DFT results

Within VASP (PBEsol with hybrid band edges), beryllium-doped GaSe with a dopant concentration of 10^16.5 cm⁻³, grown at 900 °C and anion share 1 (remark: in holes, at the solubility limit) is found to have a log10 of the maximum achievable doping in cm⁻³ of 13.59. Within r2SCAN, ZrIr2Si2 (space group Pbcm, orthorhombic) is found to have a density ρ of 11.69 g/cm³, an energy relative to competing phases of 93 meV per atom, an E_coh of 6.78 eV/atom and a DOS at the Fermi level of 0.40 per eV per atom. RbI3 (space group Pnma) was studied in HSE06, where its calculated VBM–CBM gap equals 2.58 eV. Ti2MoAl (space group P4/mmm, tetragonal) was studied in r2SCAN, where its cell volume per atom equals 16.1 Å³ per atom.